DFT results

* Ag2IBr (P4/nmm, no. 129), (100)-oriented surface, 8.6 Å thin film: GGA-PBE surface formation energy 0.0 J/m2